First-principles data

When a sheet of vulcanite (CuTe) (2 layers) is calculated with PBE+D3(BJ), the cleavage energy is 0.6 J/m^2.